Hf2Au (space group I4/mmm) was studied in G0W0@r²SCAN, where its hot-electron lifetime at 2 eV (G0W0) equals 7.2 fs, its single-shot GW inelastic MFP of excited electrons at 2 eV equals 2.6 nm, its single-shot GW inelastic MFP of excited electrons at 5 eV equals 0.6 nm, its G0W0 hole lifetime at 2 eV equals 3.9 fs and its hot-hole inelastic mean free path λh at 2 eV from one-shot GW equals 1.5 nm.